DFT results

## In5GeSe2S2 (space group C2/m)
r²SCAN results
mass per unit volume: 6.157 g/cm^3
avg. NN distance rNN: 2.787 angstrom
cell parameter a: 12.80 angstrom
cell length b: 5.696 angstrom
length of lattice vector c: 9.069 angstrom
conventional unit cell angle β: 134.9 degrees

## zirconium aluminum gallium oxide Zr12AlGaO2 (space group R-3)
r²SCAN results
mass per unit volume: 6.429 g/cm^3
avg. NN distance rNN: 2.370 angstrom
cell parameter a: 8.476 angstrom
length of lattice vector c: 15.24 angstrom
average distance from Al to its 12 nearest neighbors: 3.137 angstrom
average distance from Ga to its 12 nearest neighbors: 3.135 angstrom

## V-Mo-Pt-Pd compound VMoPt12Pd2 (space group I4/mmm)
r²SCAN results
mass per unit volume: 18.65 g/cm^3
avg. NN distance rNN: 2.730 angstrom
cell parameter a: 5.541 angstrom
length of lattice vector c: 15.66 angstrom
average distance from V to its 12 nearest neighbors: 2.733 angstrom
average distance from Mo to its 12 nearest neighbors: 2.742 angstrom

## Fe-Cu-Pt-Pd compound FeCu3PtPd4 (space group Fmm2)
r²SCAN results
mass per unit volume: 11.70 g/cm^3
avg. NN distance rNN: 2.569 angstrom
cell parameter a: 3.903 angstrom
cell length b: 11.56 angstrom
length of lattice vector c: 10.92 angstrom
average distance from Pt to its 12 nearest neighbors: 2.694 angstrom

## uranium rhenium oxide URe3O12 (space group Im-3m)
GGA-PBEsol results
mass per unit volume: 7.172 g/cm^3
avg. NN distance rNN: 1.884 angstrom
cell parameter a: 7.707 angstrom
average distance from U to its 6 nearest neighbors: 2.012 angstrom
average distance from Re to its 6 nearest neighbors: 1.898 angstrom

## SnPbSeTe (space group C2)
r²SCAN results
mass per unit volume: 6.936 g/cm^3
avg. NN distance rNN: 2.961 angstrom
cell parameter a: 8.883 angstrom
cell length b: 9.128 angstrom
length of lattice vector c: 7.690 angstrom
conventional unit cell angle β: 125.1 degrees

## Ag2Si4BiAs5 (space group P1)
r²SCAN results
mass per unit volume: 5.333 g/cm^3
avg. NN distance rNN: 2.410 angstrom
cell parameter a: 6.939 angstrom
cell length b: 6.985 angstrom
length of lattice vector c: 7.059 angstrom
average distance from As to its 4 nearest neighbors: 2.456 angstrom

## Ge8Se2TeS5 (space group Cm)
GGA-PBEsol results
mass per unit volume: 4.982 g/cm^3
avg. NN distance rNN: 2.530 angstrom
cell parameter a: 7.974 angstrom
cell length b: 7.724 angstrom
length of lattice vector c: 11.69 angstrom
conventional unit cell angle β: 108.1 degrees

## ZnGePAs (space group I212121)
GGA-PBEsol results
mass per unit volume: 4.808 g/cm^3
avg. NN distance rNN: 2.374 angstrom
cell parameter a: 5.518 angstrom
cell length b: 5.562 angstrom
length of lattice vector c: 10.98 angstrom
average distance from Zn to its 4 nearest neighbors: 2.391 angstrom

## barium strontium rhodium hydride BaSr3Rh2H10 (space group Pmm2)
HSE results
mass per unit volume: 4.450 g/cm^3
avg. NN distance rNN: 1.945 angstrom
cell parameter a: 5.358 angstrom
cell length b: 5.464 angstrom
length of lattice vector c: 7.852 angstrom
average distance from Sr to its 10 nearest neighbors: 2.726 angstrom

## Ta-V-Cr-Mn compound Ta7VCr2Mn2 (space group I4mm)
r²SCAN results
mass per unit volume: 13.86 g/cm^3
avg. NN distance rNN: 2.636 angstrom
cell parameter a: 4.361 angstrom
length of lattice vector c: 19.30 angstrom
average distance from V to its 14 nearest neighbors: 2.880 angstrom
average distance from Ta to its 14 nearest neighbors: 2.906 angstrom

## Ta2NbCoWMo4 (space group Cm)
GGA-PBEsol results
mass per unit volume: 12.80 g/cm^3
avg. NN distance rNN: 2.673 angstrom
cell parameter a: 13.31 angstrom
cell length b: 3.170 angstrom
length of lattice vector c: 6.998 angstrom
conventional unit cell angle β: 108.2 degrees

## MgBe3Po4 (space group P-43m)
HSE results
mass per unit volume: 6.637 g/cm^3
avg. NN distance rNN: 2.599 angstrom
cell parameter a: 6.055 angstrom
average distance from Be to its 4 nearest neighbors: 2.572 angstrom
average distance from Mg to its 4 nearest neighbors: 2.784 angstrom

## Cu4Al2InBS8 (space group C2)
HSE results
mass per unit volume: 3.947 g/cm^3
avg. NN distance rNN: 2.182 angstrom
cell parameter a: 7.486 angstrom
cell length b: 10.30 angstrom
length of lattice vector c: 7.531 angstrom
conventional unit cell angle β: 90.30 degrees

## Zn2Ge2SbP3 (space group C2)
r²SCAN results
mass per unit volume: 4.671 g/cm^3
avg. NN distance rNN: 2.381 angstrom
cell parameter a: 12.36 angstrom
cell length b: 5.598 angstrom
length of lattice vector c: 5.634 angstrom
conventional unit cell angle β: 116.5 degrees

## Mg2Y2Rh4SnSi3 (space group Cm)
r²SCAN results
mass per unit volume: 6.609 g/cm^3
avg. NN distance rNN: 2.565 angstrom
cell parameter a: 15.38 angstrom
cell length b: 4.234 angstrom
length of lattice vector c: 7.371 angstrom
conventional unit cell angle β: 118.3 degrees

## Pd3CuAu4 (space group Cmmm)
r²SCAN results
mass per unit volume: 15.33 g/cm^3
avg. NN distance rNN: 2.783 angstrom
cell parameter a: 7.830 angstrom
cell length b: 8.067 angstrom
length of lattice vector c: 4.015 angstrom
average distance from Cu to its 12 nearest neighbors: 2.805 angstrom

## ordered ZnS0.75Te0.25 (space group I-42m)
GGA-PBEsol results
mass per unit volume: 4.771 g/cm^3
avg. NN distance rNN: 2.361 angstrom
cell parameter a: 5.535 angstrom
length of lattice vector c: 11.03 angstrom
average distance from S to its 4 nearest neighbors: 2.342 angstrom

## Cs2KRbIn4O4 (space group P1)
HSE results
mass per unit volume: 4.721 g/cm^3
avg. NN distance rNN: 2.451 angstrom
cell parameter a: 7.184 angstrom
cell length b: 7.268 angstrom
length of lattice vector c: 7.503 angstrom
average distance from Rb to its 3 nearest neighbors: 3.042 angstrom

## ordered Ta0.625Nb0.375Co (space group Cm)
r²SCAN results
mass per unit volume: 12.17 g/cm^3
avg. NN distance rNN: 2.526 angstrom
cell parameter a: 9.965 angstrom
cell length b: 7.864 angstrom
length of lattice vector c: 6.567 angstrom
conventional unit cell angle β: 118.7 degrees

## VSe (space group Pnma)
r²SCAN results
mass per unit volume: 6.765 g/cm^3
avg. NN distance rNN: 2.447 angstrom
cell parameter a: 6.356 angstrom
cell length b: 3.367 angstrom
length of lattice vector c: 5.960 angstrom
average distance from Se to its 6 nearest neighbors: 2.587 angstrom

## Cs-Ag-Au-Bi compound Cs4AgAuBi2 (space group C2/m)
r²SCAN results
mass per unit volume: 5.863 g/cm^3
avg. NN distance rNN: 3.265 angstrom
average distance from Au to its 2 nearest neighbors: 2.757 angstrom
average distance from Ag to its 2 nearest neighbors: 2.765 angstrom

## Lu2SiGeO7 (space group Cm)
r²SCAN results
mass per unit volume: 6.467 g/cm^3
avg. NN distance rNN: 1.772 angstrom
cell parameter a: 6.828 angstrom
cell length b: 8.931 angstrom
length of lattice vector c: 4.847 angstrom
conventional unit cell angle β: 102.1 degrees

## Cu-Al-Zn-Ga compound Cu10AlZn3Ga2 (space group Amm2)
GGA-PBEsol results
mass per unit volume: 8.439 g/cm^3
avg. NN distance rNN: 2.535 angstrom
cell parameter a: 5.396 angstrom
cell length b: 5.394 angstrom
length of lattice vector c: 13.49 angstrom
average distance from Zn to its 12 nearest neighbors: 2.603 angstrom

## rubidium sodium cadmium selenide RbNaCdSe2 (space group Cccm)
GGA-PBEsol results
mass per unit volume: 4.294 g/cm^3
avg. NN distance rNN: 2.916 angstrom
cell parameter a: 6.455 angstrom
cell length b: 14.20 angstrom
length of lattice vector c: 6.394 angstrom
average distance from Se to its 4 nearest neighbors: 2.782 angstrom

## CrW7B8 (space group C2)
r²SCAN results
mass per unit volume: 14.59 g/cm^3
avg. NN distance rNN: 2.082 angstrom
cell parameter a: 4.398 angstrom
cell length b: 16.78 angstrom
length of lattice vector c: 4.398 angstrom
conventional unit cell angle β: 90.12 degrees

## Nb-W-Pt-Al compound Nb3W3PtAl (space group R3)
r²SCAN results
mass per unit volume: 13.32 g/cm^3
avg. NN distance rNN: 2.597 angstrom
cell parameter a: 7.209 angstrom
length of lattice vector c: 8.740 angstrom
average distance from W to its 14 nearest neighbors: 2.948 angstrom
average distance from Nb to its 14 nearest neighbors: 2.957 angstrom

## calcium scandium tantalum oxide Ca2ScTaO6 (space group Fm-3m)
HSE results
mass per unit volume: 5.193 g/cm^3
avg. NN distance rNN: 2.143 angstrom
cell parameter a: 8.012 angstrom
average distance from Ca to its 12 nearest neighbors: 2.833 angstrom

## Be4SbAsN6 (space group Cm)
r²SCAN results
mass per unit volume: 4.776 g/cm^3
avg. NN distance rNN: 1.770 angstrom
cell parameter a: 5.113 angstrom
cell length b: 8.922 angstrom
length of lattice vector c: 4.828 angstrom
conventional unit cell angle β: 90.14 degrees

## AgHg3BiO6 (space group R-3c)
r²SCAN results
mass per unit volume: 9.475 g/cm^3
avg. NN distance rNN: 2.107 angstrom
cell parameter a: 9.840 angstrom
length of lattice vector c: 12.72 angstrom
average distance from Bi to its 6 nearest neighbors: 2.123 angstrom

## Sc3RuCoAlGa3 (space group P-6)
r²SCAN results
mass per unit volume: 5.948 g/cm^3
avg. NN distance rNN: 2.613 angstrom
cell parameter a: 7.287 angstrom
length of lattice vector c: 3.224 angstrom
average distance from Ga to its 4 nearest neighbors: 2.623 angstrom
average distance from Al to its 4 nearest neighbors: 2.704 angstrom

## strontium calcium zirconium oxide SrCaZr2O6 (space group Pmn21)
r²SCAN results
mass per unit volume: 5.012 g/cm^3
avg. NN distance rNN: 2.164 angstrom
cell parameter a: 8.113 angstrom
cell length b: 5.821 angstrom
length of lattice vector c: 5.698 angstrom
average distance from Sr to its 8 nearest neighbors: 2.687 angstrom